Computed values

S2Se4V2Zr in C2, #5 / HISS / largest single-site spin moment (m_max): 1.799 μB
CoGe3Pt2Ti3 in R32, #155 / GGA-PBEsol / longitudinal sound velocity vl (polycrystalline): 5.336 km/s / vt (polycrystal): 2.808 km/s / ΘD (elastic): 384.0 K
LaLu3Se4F4 in Imm2 / GGA-PBEsol / volume per atom: 17.9 Å^3/atom
H2ILa in P-3m1, #164, +5.4% shear strain between [11-20] and [0001] / DD-r²SCANH / computed smallest direct gap: 4.080 eV
YAl2 in P6/mmm, +1% biaxial strain in the (0001) plane / HSE (remark: doubtful) / E_strain: 2.529 meV atom⁻¹
ClLiORb2 in P4/mmm, #123 / r²SCAN (remark: doubtful) / hole conductivity effective mass (directional harmonic mean): 1.653 m0
Cu4Mg2SiGeS8 in Pm / SevenNet-l3i5 (machine-learned potential) (remark: without LO-TO splitting) / highest phonon wavenumber at q = 0 (without LO–TO splitting): 482 cm⁻¹
C2S2Sc3Y in P3m1, #156 / SCAN+rVV10 (remark: doubtful: it includes the strain energy of another functional's geometry) / formation energy: -1.56 eV atom⁻¹